Simulation summary

- low-cristobalite SiO2(101) with 4.9 single silanol groups per square nanometre, reaction O-HfCl3* + iPrOH → O-HfCl2(OiPr)* + HCl (co-reactant's ligand exchange; following O-H* + HfCl4 → O-HfCl3* + HCl; the grafted Hf is bonded to one O and one OH of the surface), surface supercell of 1.63 nm²: r2SCAN+rVV10 transition-state interatomic distance of the H–Cl bond made in the reaction 1.65 Å, transition-state interatomic distance of the Hf–O bond made in the reaction 2.04 Å, transition-state interatomic distance of the O–H bond broken in the reaction 1.11 Å, transition-state interatomic distance of the Hf–Cl bond broken in the reaction 3.69 Å, lower bound on the TS imaginary frequency 53 1/cm
- Cl-covered Si(001)-2×1, reaction H(g) + Cl* → HCl(g) (abstraction by a radical) at a surface Si atom, 2.36 nm² cell: r2SCAN+rVV10 transition-state interatomic distance of the H–Cl bond made in the reaction 1.69 Å, transition-state interatomic distance of the Si–Cl bond broken in the reaction 2.20 Å, lower bound on the TS imaginary frequency 691 1/cm